Simulation summary

Compound  Functional  Remark  Energy of formation of a Ru vacancy [eV]  SIA formation energy of Ru [eV]
Ru self-diffusion along the (11$\bar{2}$1)[1$\bar{1}$00] STGB in hcp Ru  RPBE  the same calculation in r2SCAN missed its lab check  1.83  5.82